Simulation summary

With r²SCAN+rVV10, we obtain for monoclinic C<sub>4</sub>H<sub>20</sub>MnN<sub>4</sub>Te<sub>2</sub> (#15) a nearest neighbours (N–H) of 1.02 Å, a nearest neighbours (H–C) of 1.09 Å, a nearest neighbours (N–Mn) of 2.27 Å and a nearest neighbours (H–Te) of 2.77 Å.
Calculations on monoclinic CdPSb (#5) with r²SCAN+rVV10 yield a nearest neighbours (P–P) of 2.21 Å, a nearest neighbours (Sb–P) of 2.54 Å and a nearest neighbours (Cd–P) of 2.62 Å.
With DFT-r2SCAN, we obtain for Y4CuSn8 (Pmm2) a nearest neighbours (Cu–Sn) of 2.47 Å, a nearest neighbours (Sn–Sn) of 2.89 Å and a nearest neighbours (Y–Sn) of 3.13 Å.
Calculations on triclinic P<sub>2</sub>Se<sub>7</sub> (#2) with r²SCAN+rVV10 yield a nearest neighbours (P–Se) of 2.10 Å and a nearest neighbours (Se–Se) of 2.34 Å.
Calculations on Na2Cr2O7·2H2O (P21) with DFT-r2SCAN yield a nearest neighbours (O–H) of 0.97 Å, a nearest neighbours (Cr–O) of 1.60 Å and a nearest neighbours (Na–O) of 2.33 Å.
With DFT-r2SCAN, we obtain for monoclinic hafnium zirconium iridium antimonide (HfZrIr<sub>2</sub>Sb<sub>2</sub>) (#6) a nearest neighbours (Hf–Ir) of 2.72 Å, a nearest neighbours (Ir–Sb) of 2.72 Å and a nearest neighbours (Zr–Ir) of 2.74 Å.
Calculations on TaCr2Si6 (C222) with DFT-r2SCAN yield a nearest neighbours (Cr–Si) of 2.43 Å, a nearest neighbours (Si–Si) of 2.43 Å and a nearest neighbours (Ta–Si) of 2.56 Å.
Calculations on TiV6Mo5 (Cmmm) with DFT-r2SCAN yield a nearest neighbours (V–Mo) of 2.62 Å and a nearest neighbours (Ti–V) of 2.67 Å.